MgTh (Pm-3m, no. 221); DFT-r2SCAN; ΔHf: 0.09 eV/atom
VSr3O5F (Cm, no. 8), spin polarization neglected; DFT-r2SCAN; ΔHf: -3.24 eV/atom